Simulation summary

DFT-PBEsol gives Ta2VNi (P4/mmm) an average DOS within approximately ±0.2 eV of the Fermi level of 1.050 states/eV per atom, a mean Fermi speed of 3.237 10⁵ m/s, a G_VRH of 60.09 GPa, a Young's modulus (Voigt–Reuss–Hill average) of 165.0 GPa, an elastic tensor component C11 of 289.0 GPa and an elastic tensor component C12 of 205.3 GPa.
rev-vdW-DF2 gives TaSe2F (Imma) an average DOS within approximately ±0.2 eV of the Fermi level of 0.219 states/eV per atom.
DFT-PBEsol gives TiRuPdPt (Pmmm) an average DOS within approximately ±0.2 eV of the Fermi level of 0.838 states/eV per atom, a mean Fermi speed of 3.632 10⁵ m/s, a G_VRH of 134.5 GPa, a Young's modulus (Voigt–Reuss–Hill average) of 342.8 GPa, a ħω_p (directional average) of 5.007 eV and a directionally averaged resistivity–mean free path product of 8.606 10⁻¹⁶ Ω m².
HISS predicts that Ge5Si2C (P3m1) (uniaxially strained by -0.75% along [11-20]) has an average DOS within approximately ±0.2 eV of the Fermi level of 0.027 states/eV per atom, an E_strain of 0.562 meV/atom and a stress along the uniaxial loading direction (positive for tension) of -1.274 GPa.
DFT-PBEsol gives CrCo5 (P-62m) (fixed CrIr5 cell) (remark: doubtful) an average DOS within approximately ±0.2 eV of the Fermi level of 1.189 states/eV per atom, a spin polarisation in the vicinity of the Fermi level of -56.91 % and a highest spin moment of any atom of 3.161 Bohr magnetons.
LDA (VWN) gives L21 MgSnNi2 an average DOS within approximately ±0.2 eV of the Fermi level of 0.495 states/eV per atom and a mean Fermi speed of 6.556 10⁵ m/s.
DFT (LDA) predicts that CoBi2O6 (P-31m) has an average DOS within approximately ±0.2 eV of the Fermi level of 0.578 states/eV per atom, a spin polarisation in the vicinity of the Fermi level of -95.20 % and a highest spin moment of any atom of 2.567 Bohr magnetons.
rMS-RPBEl predicts that WPd2Ag (P4/mmm) ((001) plane strained biaxially by +0.75%) has an average DOS within approximately ±0.2 eV of the Fermi level of 0.432 states/eV per atom, a mean Fermi speed of 5.848 10⁵ m/s, an E_strain of 1.919 meV/atom and an average of the two in-plane principal stresses (tension taken as positive) of 2.245 GPa.
PBEsol+SOC predicts that Zr2AlN (R-3m) (on the lattice of Zr2InN) has an average DOS within approximately ±0.2 eV of the Fermi level of 0.413 states/eV per atom.
DFT (LDA) gives Pt3GeSi2 (C222) an average DOS within approximately ±0.2 eV of the Fermi level of 0.404 states/eV per atom.
WC gives V3Al (P4/mmm) ((100) plane strained biaxially by -2.4%) an average DOS within approximately ±0.2 eV of the Fermi level of 0.794 states/eV per atom, a mean Fermi speed of 2.602 10⁵ m/s, an E_strain of 13.54 meV/atom and an average of the two in-plane principal stresses (tension taken as positive) of -6.222 GPa.
r²SCAN+rVV10 gives Ba2FeO2F2 (I4/mmm) (fixed Sr2FeO2F2 cell) an average DOS within approximately ±0.2 eV of the Fermi level of 0.121 states/eV per atom, a spin polarisation in the vicinity of the Fermi level of -54.82 % and a highest spin moment of any atom of 3.267 Bohr magnetons.
HSE12+SOC predicts that WIr5Al4 (P4/mmm) has an average DOS within approximately ±0.2 eV of the Fermi level of 0.097 states/eV per atom.
optB88-vdW gives Ta3TiW4 (Cmmm) an average DOS within approximately ±0.2 eV of the Fermi level of 1.024 states/eV per atom.
DFT (LDA) predicts that LaZr3N4 (Pm-3m) has an average DOS within approximately ±0.2 eV of the Fermi level of 0.332 states/eV per atom.
DFT (LDA) gives ZrNb3C2P2 (P3m1) (fixed TiNb3C2P2 cell) an average DOS within approximately ±0.2 eV of the Fermi level of 0.237 states/eV per atom.
WC gives HfNb2C2 (Immm) an average DOS within approximately ±0.2 eV of the Fermi level of 0.307 states/eV per atom.
When unstrained MnCo2Sn (L2_1, Fm-3m) is measured, the ordered moment is 3.6 μB (for Mn). DFT (r2SCAN) predicts that L21 MnCo2Sn ((001) plane strained biaxially by -3%) has an average DOS within approximately ±0.2 eV of the Fermi level of 0.395 states/eV per atom, a mean Fermi speed of 5.117 10⁵ m/s, a spin polarisation in the vicinity of the Fermi level of 29.12 %, a highest spin moment of any atom of 3.413 Bohr magnetons, an E_strain of 17.76 meV/atom and an average of the two in-plane principal stresses (tension taken as positive) of -7.399 GPa.
DFT (LDA) predicts that NbMo2CN2 (Amm2) has an average DOS within approximately ±0.2 eV of the Fermi level of 0.333 states/eV per atom.
DFT-PBEsol predicts that LaLiAuAg (R3m) has an average DOS within approximately ±0.2 eV of the Fermi level of 0.844 states/eV per atom, a mean Fermi speed of 2.663 10⁵ m/s, a G_VRH of 13.38 GPa, a Young's modulus (Voigt–Reuss–Hill average) of 37.40 GPa, an elastic tensor component C11 of 93.58 GPa and an elastic tensor component C12 of 52.77 GPa.
optB86b-vdW predicts that Ag5Sn (P-62m) has an average DOS within approximately ±0.2 eV of the Fermi level of 0.320 states/eV per atom.
DFT-PBEsol predicts that Ti2CN (Pnnm) (fixed Zr2CN cell) has an average DOS within approximately ±0.2 eV of the Fermi level of 0.431 states/eV per atom.
TPSS gives TaV2C2 (R-3m) an average DOS within approximately ±0.2 eV of the Fermi level of 0.524 states/eV per atom.
BEEF-vdW gives TaTiRu4Rh2 (P4/mmm) an average DOS within approximately ±0.2 eV of the Fermi level of 1.133 states/eV per atom.
rVV10 predicts that Sn2PtS3Te3 (P3m1) has an average DOS within approximately ±0.2 eV of the Fermi level of 0.419 states/eV per atom, a G_VRH of 13.11 GPa, a Young's modulus (Voigt–Reuss–Hill average) of 35.09 GPa, an elastic tensor component C11 of 76.50 GPa, an elastic tensor component C12 of 33.02 GPa and an elastic tensor component C13 of 28.81 GPa.
BLYP predicts that Ca2MgGa3 (R-3m) has an average DOS within approximately ±0.2 eV of the Fermi level of 0.506 states/eV per atom.
hybrid DFT (HSE06) gives ScCuSn (P63mc) an average DOS within approximately ±0.2 eV of the Fermi level of 0.128 states/eV per atom.
hybrid DFT (HSE06) gives TaAu6Al (P4/mmm) an average DOS within approximately ±0.2 eV of the Fermi level of 0.259 states/eV per atom, an elastic tensor component C11 of 250.3 GPa, an elastic tensor component C12 of 75.71 GPa, an elastic tensor component C13 of 140.3 GPa, an elastic tensor component C33 of 216.0 GPa and an elastic tensor component C44 of 46.04 GPa.
rev-vdW-DF2 predicts that LaNiPtGa (R3m) has an average DOS within approximately ±0.2 eV of the Fermi level of 0.621 states/eV per atom.
DFT (r2SCAN) predicts that WZnAl2 (I-4m2) ((001) plane strained biaxially by +2%) has an average DOS within approximately ±0.2 eV of the Fermi level of 0.126 states/eV per atom, an E_strain of 12.89 meV/atom and an average of the two in-plane principal stresses (tension taken as positive) of 6.827 GPa.
WC gives HfTiMoCo (P4mm) (fixed HfTiMoPt cell) an average DOS within approximately ±0.2 eV of the Fermi level of 0.979 states/eV per atom, a mean Fermi speed of 3.272 10⁵ m/s, a spin polarisation in the vicinity of the Fermi level of -4.67 % and a highest spin moment of any atom of 0.715 Bohr magnetons.
DFT-PBEsol gives Fe2Ni3Pt (P4/mmm) an average DOS within approximately ±0.2 eV of the Fermi level of 1.065 states/eV per atom, a spin polarisation in the vicinity of the Fermi level of -52.48 %, a G_VRH of 97.69 GPa, a Young's modulus (Voigt–Reuss–Hill average) of 256.2 GPa, an elastic tensor component C11 of 403.6 GPa and an elastic tensor component C12 of 102.1 GPa.